Calculated properties

With PBEsol on HSE06 geometries, we obtain for a Pd(Hf) center in monoclinic hafnium oxide (P2_1/c) (charge -3, spin 1/2, about C1 symmetry, nucleus: O with 3 Hf at 2.11 to 2.16 Å and 1 Pd at 2.26 Å, 2.26 Å from the atom with the most spin) an isotropic hyperfine interaction with the oxygen-17 nucleus of -52.5 MHz, a ¹⁷O anisotropic hfi parameter (A∥ − a)/2 of -13.4 MHz, a ¹⁷O quadrupole coupling constant of 1.34 MHz and a spin density integrated over the atom's Voronoi cell of 0.084 electrons.
Calculations on Zr on Al's site next to Zr on Al's site in α-Al2O3 (R-3c) (charge +1, spin 1/2, about D3 symmetry, nucleus: O with 4 Al at 1.81 to 1.98 Å, 4.49 Å from the atom with the most spin, mean of 6 alike) with HSE06 yield an isotropic hyperfine interaction with the oxygen-17 nucleus of -0.86 MHz, a ¹⁷O anisotropic hfi parameter (A∥ − a)/2 of -0.24 MHz, a ¹⁷O quadrupole coupling constant of 2.56 MHz, a nuclear quadrupole coupling asymmetry η of 0.34, a spin density integrated over the atom's Voronoi cell of 0.001 electrons and a spin-up minus spin-down p occupation in the atom's PAW sphere of 0.001 electrons.